We ran GGA-PBEsol on Pt7Cu (Fm-3m) and found that its mean density of states in a window of roughly ±0.4 eV centred on E_F is 1.155 states/eV per atom. We ran r²SCAN+SOC on a Pt_Au center in Nb6RhAu (Pm-3) (site fraction 1/4) and found that its mean density of states in a window of roughly ±0.4 eV centred on E_F is 0.971 states/eV per atom.